{"formula": "amorphous 2:1:1 indium-gallium-zinc oxide", "case": "Zn atom (bonded to 4 O; 3.72 Å from the defect) at an O vacancy (charge 0; the missing O was bonded to 3 In and 1 Zn; nearest metals Zn at 1.7 Å, In at 1.8 Å, In at 2.2 Å, In at 2.6 Å and Zn at 3.5 Å)", "xc": "r2SCAN", "remark": "such values missed their lab check; a learned potential made the glass", "QCC C_Q for Zn-67 [MHz]": -6.4, "quadrupolar asymmetry": 0.69}